Simulation summary

| Crystal | Symmetry | System | Theory | Calculated E_g [eV] |
|---|---|---|---|---|
| Y2Ge5 (100) | Pmmn | 9.7 Å slab | r²SCAN | 0.0 |